Computed values

Mo1 Sc1 W1 [Imma] / DFT (r2SCAN) / bare conduction-electron plasma energy Ep 5.45 eV / minimum principal-axis bare plasma energy ħω_p,min 5.34 eV / energy of the lowest plasmon mode 10.36 eV / solar absorptivity of the opaque material 34 % / luminous transmittance of a 10 nm thick film 13 % / hyperbolic bandwidth 0.00 eV
Bi1 La2 Rh4 Sn3 [P-4m2] / DFT (r2SCAN) / bare conduction-electron plasma energy Ep 3.61 eV / minimum principal-axis bare plasma energy ħω_p,min 2.09 eV / energy of the lowest plasmon mode 13.75 eV / −ε1/ε2 at 633 nm 0.02 / solar absorptivity of the opaque material 44 % / luminous transmittance of a 10 nm thick film 34 %
Ni4 P2 Sc1 [P4_2/mnm] / DFT (r2SCAN) / bare conduction-electron plasma energy Ep 2.92 eV / minimum principal-axis bare plasma energy ħω_p,min 2.68 eV / energy of the lowest plasmon mode 19.49 eV / −ε1/ε2 at 633 nm 0.36 / solar absorptivity of the opaque material 42 % / luminous transmittance of a 10 nm thick film 38 %
Y5GeBi4 [I4/m] / r2SCAN+rVV10 / bare conduction-electron plasma energy Ep 2.98 eV / energy of the lowest plasmon mode 14.86 eV / solar absorptivity of the opaque material 58 % / luminous transmittance of a 10 nm thick film 44 % / hyperbolic bandwidth 0.00 eV / average interband ε₂ between 800 and 2500 nm 18
As2 Cu2 Li1 Y1 [P-3m1] / DFT (r2SCAN) / bare conduction-electron plasma energy Ep 1.58 eV / energy of the lowest plasmon mode 16.46 eV / solar absorptivity of the opaque material 54 % / luminous transmittance of a 10 nm thick film 29 % / hyperbolic bandwidth 0.00 eV / average interband ε₂ between 800 and 2500 nm 12
Al1 Li1 Pt2 Sr2 [Ibam] / DFT (r2SCAN) / bare conduction-electron plasma energy Ep 2.70 eV / minimum principal-axis bare plasma energy ħω_p,min 1.82 eV / −ε1/ε2 at 633 nm 0.51 / solar absorptivity of the opaque material 42 % / luminous transmittance of a 10 nm thick film 38 % / hyperbolic bandwidth 0.00 eV
Cu1 Ga4 Ir1 Sc2 [Amm2] / DFT (r2SCAN) / bare conduction-electron plasma energy Ep 3.81 eV / minimum principal-axis bare plasma energy ħω_p,min 2.90 eV / energy of the lowest plasmon mode 14.92 eV / solar absorptivity of the opaque material 45 % / luminous transmittance of a 10 nm thick film 24 % / hyperbolic bandwidth 0.00 eV
Ag6InSb [P4/mmm] / DFT (r2SCAN) / bare conduction-electron plasma energy Ep 6.34 eV / minimum principal-axis bare plasma energy ħω_p,min 5.48 eV / −ε1/ε2 at 633 nm 0.88 / solar absorptivity of the opaque material 25 % / luminous transmittance of a 10 nm thick film 29 % / hyperbolic bandwidth 0.00 eV
Ge1 Mg2 Sn1 Sr1 [I4mm] / DFT (r2SCAN) / bare conduction-electron plasma energy Ep 2.80 eV / energy of the lowest plasmon mode 12.34 eV / solar absorptivity of the opaque material 53 % / luminous transmittance of a 10 nm thick film 23 % / hyperbolic bandwidth 0.00 eV / average interband ε₂ between 800 and 2500 nm 11
LaNiAl11 [C2/m] / DFT (r2SCAN) / bare conduction-electron plasma energy Ep 5.91 eV / minimum principal-axis bare plasma energy ħω_p,min 4.93 eV / energy of the lowest plasmon mode 14.94 eV / −ε1/ε2 at 633 nm 0.90 / solar absorptivity of the opaque material 21 % / luminous transmittance of a 10 nm thick film 13 %
Be1 Cd1 Zr1 [Cmcm] / DFT (r2SCAN) / bare conduction-electron plasma energy Ep 3.36 eV / minimum principal-axis bare plasma energy ħω_p,min 1.95 eV / energy of the lowest plasmon mode 14.21 eV / solar absorptivity of the opaque material 40 % / luminous transmittance of a 10 nm thick film 13 % / hyperbolic bandwidth 0.00 eV
Ba1 Mg2 Sr1 [Cm] / DFT (r2SCAN) / bare conduction-electron plasma energy Ep 3.35 eV / minimum principal-axis bare plasma energy ħω_p,min 2.87 eV / energy of the lowest plasmon mode 8.31 eV / −ε1/ε2 at 633 nm 0.69 / solar absorptivity of the opaque material 35 % / luminous transmittance of a 10 nm thick film 42 %
Nb3Rh3Pt2 [Pmmm] / DFT (r2SCAN) / bare conduction-electron plasma energy Ep 4.62 eV / minimum principal-axis bare plasma energy ħω_p,min 3.63 eV / energy of the lowest plasmon mode 12.49 eV / −ε1/ε2 at 633 nm 0.10 / solar absorptivity of the opaque material 35 % / luminous transmittance of a 10 nm thick film 11 %
La1 Pd1 Rh1 Sb2 [P4/nmm] / DFT (r2SCAN) / bare conduction-electron plasma energy Ep 4.30 eV / minimum principal-axis bare plasma energy ħω_p,min 3.11 eV / energy of the lowest plasmon mode 14.73 eV / solar absorptivity of the opaque material 48 % / luminous transmittance of a 10 nm thick film 36 % / hyperbolic bandwidth 0.00 eV
Co1 Cu1 Rh1 Ta1 [Pmmm] / DFT (r2SCAN) / bare conduction-electron plasma energy Ep 3.17 eV / minimum principal-axis bare plasma energy ħω_p,min 2.95 eV / energy of the lowest plasmon mode 15.74 eV / solar absorptivity of the opaque material 40 % / luminous transmittance of a 10 nm thick film 11 % / hyperbolic bandwidth 0.00 eV
Sc3Rh3GeAs2 [P-62m] / DFT (r2SCAN) / bare conduction-electron plasma energy Ep 3.69 eV / minimum principal-axis bare plasma energy ħω_p,min 2.57 eV / energy of the lowest plasmon mode 18.06 eV / solar absorptivity of the opaque material 51 % / luminous transmittance of a 10 nm thick film 28 % / hyperbolic bandwidth 0.25 eV
Sr2YPd3Sb4 [P-4m2] / r2SCAN+rVV10 / bare conduction-electron plasma energy Ep 3.30 eV / minimum principal-axis bare plasma energy ħω_p,min 1.18 eV / energy of the lowest plasmon mode 13.09 eV / solar absorptivity of the opaque material 55 % / luminous transmittance of a 10 nm thick film 40 % / hyperbolic bandwidth 0.07 eV
Mg1 Rh2 Y1 [P4/mmm] / DFT (r2SCAN) / bare conduction-electron plasma energy Ep 5.25 eV / minimum principal-axis bare plasma energy ħω_p,min 4.87 eV / energy of the lowest plasmon mode 9.62 eV / −ε1/ε2 at 633 nm 0.48 / solar absorptivity of the opaque material 38 % / luminous transmittance of a 10 nm thick film 36 %
La4SbTe3 [Cmmm] / r2SCAN+rVV10 / bare conduction-electron plasma energy Ep 4.25 eV / minimum principal-axis bare plasma energy ħω_p,min 4.18 eV / energy of the lowest plasmon mode 10.59 eV / solar absorptivity of the opaque material 58 % / luminous transmittance of a 10 nm thick film 64 % / hyperbolic bandwidth 0.00 eV
La7 Y1 [Fm-3m] / DFT (r2SCAN) / bare conduction-electron plasma energy Ep 3.23 eV / energy of the lowest plasmon mode 9.46 eV / −ε1/ε2 at 633 nm 0.64 / solar absorptivity of the opaque material 27 % / luminous transmittance of a 10 nm thick film 21 % / average interband ε₂ between 800 and 2500 nm 58
BaLaAu3 [Cmcm] / DFT (r2SCAN) / bare conduction-electron plasma energy Ep 3.36 eV / minimum principal-axis bare plasma energy ħω_p,min 2.48 eV / energy of the lowest plasmon mode 10.97 eV / −ε1/ε2 at 633 nm 0.20 / solar absorptivity of the opaque material 45 % / luminous transmittance of a 10 nm thick film 41 %
B2 Co2 Nb1 [I4/mmm] / DFT (r2SCAN) / bare conduction-electron plasma energy Ep 5.45 eV / minimum principal-axis bare plasma energy ħω_p,min 4.43 eV / energy of the lowest plasmon mode 21.39 eV / −ε1/ε2 at 633 nm 0.08 / solar absorptivity of the opaque material 39 % / luminous transmittance of a 10 nm thick film 23 %
Zr3Ag2Ga4 [C2/m] / DFT (r2SCAN) / bare conduction-electron plasma energy Ep 3.34 eV / minimum principal-axis bare plasma energy ħω_p,min 2.71 eV / energy of the lowest plasmon mode 14.67 eV / solar absorptivity of the opaque material 48 % / luminous transmittance of a 10 nm thick film 26 % / hyperbolic bandwidth 0.00 eV
Al1 Cu1 Pd1 Rh1 [F-43m] / DFT (r2SCAN) / bare conduction-electron plasma energy Ep 5.21 eV / energy of the lowest plasmon mode 17.61 eV / −ε1/ε2 at 633 nm 0.06 / solar absorptivity of the opaque material 41 % / luminous transmittance of a 10 nm thick film 24 % / average interband ε₂ between 800 and 2500 nm 24